When Li2TlAsBr6 (R-3) is calculated with DFT-PBEsol, the V/N is 29.7 Å^3/atom.

We ran DFT-PBEsol on TiPd2Cu (I4/mmm) (lattice parameters set to HfPd2Cu values) and found that its density of states within about 0.2 eV of the Fermi energy is 0.510 states/eV per atom, its average Fermi velocity is 3.882 10⁵ m/s, its direction-averaged Drude plasma frequency is 3.966 eV, its ħω_p,ab is 3.718 eV, its ρ × λ (directional average) is 13.83 10⁻¹⁶ Ω m² and its in-plane ρλ product is 16.10 10⁻¹⁶ Ω m².

When Y2SnN (R-3m) is calculated with BEEF-vdW, the V/N is 21.0 Å^3/atom.

When YScSe2O6F2 (Pm) is calculated with optB88-vdW (remark: doubtful), the electron band mass is 2.02 m₀.

We ran DD-RSH-CAM on Al3PAsSb (C2221) (4.5 GPa) and found that its computed Eg is 1.75 eV.

We ran PET-OMat-S (machine-learned potential) on Cd3Hg2Zn2Te7 (R3m) and found that its ΔEf is -0.36 eV/atom.

We ran r2SCAN+SOC on Mg2ScZn (P4mm) and found that its V/N is 20.4 Å^3/atom.

When PbMg4Te3Se2 (C2/m) is calculated with r2SCAN+SOC, the computed Eg is 1.30 eV.